GeNb2C2Sn (space group I-4m2)
functional: PET-MAD-S 1.6 (machine-learned potential)
remark: doubtful: it relaxed to a cell whose proportions differ from the given one's by over 8%
formation energy: 0.51 eV atom⁻¹

LuOH (space group R-3m)
functional: MACE-MPA-0 (machine-learned potential)
compression modulus: 113 GPa

Al4CoGd2Si2 (space group I4/mmm)
functional: GGA-PBEsol
volume per atom: 17.8 Å^3/atom

Ga5Mn2Hf (space group I4/mmm), ferromagnetically ordered
functional: r2SCAN meta-GGA
net magnetic moment μ: 0.77 Bohr magnetons per atom

PdV5 (space group P4/mmm), +1.6% (001) biaxial strain
functional: MEAM (force field)
volume per atom: 14.4 Å^3/atom

LiH2I (space group P21/m)
functional: rev-vdW-DF2
remark: without LO-TO splitting
ω_max(Γ): 4311 cm^-1

GaNiZr4 (space group P4/mcc), 9 GPa
functional: DFT-LDA
density of states N(E) averaged over approximately EF ± 0.4 eV: 1.174 states/eV per atom

Nb2Ge (space group I4/mmm)
functional: GGA-PBEsol
volume per atom: 16.7 Å^3/atom

Cd4SSe2Te (space group Pmm2), 2 GPa
functional: GGA-PBEsol
calculated lowest direct band-gap energy E_dir: 0.384 eV

InScY2As4 (space group I-4m2)
functional: GGA-PBEsol
volume per atom: 22.9 Å^3/atom

CdNa4As2 (space group R-3m), +1.2% (0001) biaxial strain
functional: r2SCAN meta-GGA
effective mass of electrons: 0.18 m_0

Sn4In4SbAs3 (space group P-43m)
functional: GGA-PBEsol
remark: doubtful
density of states N(E) averaged over approximately EF ± 0.4 eV: 0.334 states/eV per atom

Mn6FeAlO2 (space group Fm-3m)
functional: MS-B86bl
calculated electronic band gap: 0.00 eV

Sc2InN (space group R-3m)
functional: GAM
density of states N(E) averaged over approximately EF ± 0.2 eV: 0.551 states/eV per atom
mean Fermi velocity ⟨vF⟩: 4.233 10⁵ m/s

ZnRu4Ta3 (space group R-3m)
functional: HISS
calculated electronic band gap: 0.00 eV

SnPbTe2 (space group Amm2)
functional: HSE06 hybrid DFT
calculated electronic band gap: 0.52 eV